Calculated properties

We ran r2SCAN+rVV10 on rescaled rev-vdW-DF2 geometries on Cu in place of one Rh atom 4.3 Å below the Al/Rh-terminated RhAl(110) surface (remark: the same calculation in rev-vdW-DF2 missed its lab check on pure metals) and found that its energy to replace one rhodium atom with copper using the elemental solids as reservoirs is 2.14 eV.
We ran rev-vdW-DF2 on B-substituted Cu(111) (one host atom replaced in the top layer) (remark: this method missed its lab check on pure metals) and found that its energy change on replacing one copper atom with boron drawn from gaseous BH₃ less 3/2 H₂, the removed atom going to solid copper is 0.44 eV and its energy of segregation from the corresponding site 4.1 Å deep to this site (negative if favorable) is -0.28 eV.
When Ir substituting for one Ni atom at a depth of 4.2 Å in Al/Ni-terminated NiAl(110) is calculated with RPBE on rescaled rev-vdW-DF2 geometries (remark: the same calculation in rev-vdW-DF2 missed its lab check on pure metals), the E_f(Ir_Ni) vs. solid Ir and FM bulk Ni is -0.46 eV.
When Cu substituting for one Si atom at a depth of 3.0 Å in Co/Si-terminated CoSi(100) is calculated with rev-vdW-DF2 (remark: this method missed its lab check on pure metals; the clean slab may be magnetic), the energy to replace one silicon atom with copper using the elemental solids as reservoirs is 1.66 eV.